Simulation summary

CuIr₇ in Fm-3m, no. 225, -3% biaxial strain in the (001) plane, other dimensions held; r2SCAN meta-GGA (remark: doubtful: the average over energy may be far from the value at the Fermi level itself, and can even change the other way); density of states within about 0.2 eV of the Fermi level: 1.148 states/eV per atom
ordered NbW₀.₅Mo₀.₅ in P4/mmm, no. 123; DFT (PBEsol) (remark: without LO-TO splitting); top optical phonon: 268 cm⁻¹
Na₂SrSe₂ in P-3m1, no. 164; WC; calculated smallest direct gap: 2.269 eV
Li₂CsAsI₆ in R-3, no. 148; MACE-MPA-0 (machine-learned potential) (remark: without LO-TO splitting); top optical phonon: 222 cm⁻¹
CdZnTe2 in P-4m2, +1% uniaxial strain along [110]; Stillinger-Weber (force field); energy relative to the unstrained cell: 0.415 meV/atom; uniaxial stress, positive in tension: 0.429 GPa
AlBN₂ in Pmm2, no. 25, at 4 GPa; DFT-LDA; calculated smallest direct gap: 2.934 eV
CaAuAg3 in I4mm; HSE12+SOC; calculated band gap: 0.00 eV
Sc3Ag2In in P4/mmm, on the lattice of Sc3Zn2In; PET-OMat-S (machine-learned potential); bulk modulus: 93 GPa